Computed values

Calculations on Ba2O4V (P21/c) with r²SCAN yield a bulk modulus B0 of 69 GPa.